Calculated properties

* rhombohedral Ga4Al2N5P (space group R3, #146), neutral point defect V(N) (site 1 of 3), 24-atom cell: GW (G₀W₀@r²SCAN) calculated gap between filled and empty levels 1.161 eV
* monoclinic indium vanadate (space group C2/m, #12), point defect Ti(In) (site 2 of 2), 1 in 4: optB88-vdW calculated gap between filled and empty levels 0.121 eV
* cubic Cs2TlTiCl6 (space group Fm-3m, #225): r²SCAN-L (remark: doubtful: the run may have ended in a false, metastable or unconverged electronic or spin state) calculated gap between filled and empty levels 0.000 eV
* orthorhombic K3TaSe2Po2 (space group Fmm2, #42), point defect W(Ta), 1 in 4: DD-RSH-CAM calculated gap between filled and empty levels 1.777 eV, net spin moment of the cell 1 μB, largest spin moment on one atom 0.835 μB
* triclinic copper(II) tungstate, point defect Cd(W), 1 in 4: revM11 (remark: not the ground state) calculated gap between filled and empty levels 6.479 eV, net spin moment of the cell 2 μB, largest spin moment on one atom 0.978 μB
* Ag2HgGeS2Se2 (space group C2): DFT (LDA) calculated gap between filled and empty levels 0.023 eV
* hexagonal SnSSe (space group P6_3mc, #186), point defect Sb(S), 1 in 8: r²SCAN+D3(BJ) calculated gap between filled and empty levels 0.000 eV
* stannite-type Cu2HgSnTe4, point defect Li(Cu), 10% Li: DFT-PBEsol calculated gap between filled and empty levels 0.000 eV
* orthorhombic Rb2VAs2 (space group Ibam, #72), point defect Ta(V), 1 in 6: r²SCAN+rVV10 calculated gap between filled and empty levels 0.000 eV
* Ga3AlP3Sb (space group Amm2), Sn substituting for Al, 1 in 4: AM05 calculated gap between filled and empty levels 0.000 eV
* rock-salt tin monotelluride (space group Fm-3m, #225), point defect S(Te), 12.5% S: DFT-HSE06 (remark: doubtful: the cells may differ in a second way, such as a distortion that only some of them made, so their differences needn't come from the stated change) calculated gap between filled and empty levels 0.165 eV
* 3R β-CuCNS (space group R3m), Co substituting for Cu, 12.5% Co: DFT-HSE06 calculated gap between filled and empty levels 1.527 eV, net spin moment of the cell 2 μB, largest spin moment on one atom 1.863 μB
* rhombohedral NaErO2 (space group R-3m, #166): PBEsol+SOC calculated gap between filled and empty levels 0.000 eV
* α-germanium: DFT-PBEsol calculated gap between filled and empty levels 0.000 eV
* CaCuBi (space group P31m): DFT-HSE06 calculated gap between filled and empty levels 0.077 eV
* C54 RuAl2, point defect Na(Al), 25% Na: DFT-r2SCAN calculated gap between filled and empty levels 0.000 eV
* monoclinic In2GaAs3 (space group P2_1, #4), neutral point defect As(i), 24-atom cell: DFT (LDA) calculated gap between filled and empty levels 0.000 eV
* monoclinic Cd3HgZn4S8 (space group Pm, #6), point defect In(Cd) (site 3 of 3), 1 in 6: DFT-HSE06 calculated gap between filled and empty levels 0.000 eV
* hexagonal Ta2Nb5N7 (space group P-6m2, #187), point defect C(N) (site 3 of 4), 14.3% C: r²SCAN+SOC calculated gap between filled and empty levels 0.000 eV
* tetragonal ordered Ge0.625Si0.375 (space group P-4m2, #115), neutral point defect V(Si) (next to 2 Ge and 2 Si), 32-atom cell: DFT-HSE06 calculated gap between filled and empty levels 0.000 eV
* ZnSnSb2 (space group I-42d), Cr substituting for Sn, 1 in 8: DFT-r2SCAN (remark: doubtful: the moment doesn't fit the electron count, so bands are partly filled on this k-mesh) calculated gap between filled and empty levels 0.000 eV
* rhombohedral Bi2Sb2Te3 (space group R-3m, #166), point defect As(Bi), 1 in 8: HISS calculated gap between filled and empty levels 0.069 eV
* orthorhombic copper metasilicate (space group Pmma, #51), point defect Bi(Si), 1 in 6: DD-r²SCANH (remark: not the ground state) calculated gap between filled and empty levels 2.583 eV, net spin moment of the cell 5 μB, largest spin moment on one atom 0.813 μB
* rhombohedral Cd6HgSeTe6 (space group R3m, #160), point defect Sb(Te) (site 4 of 6), 1 in 18: DFT-HSE06 calculated gap between filled and empty levels 0.000 eV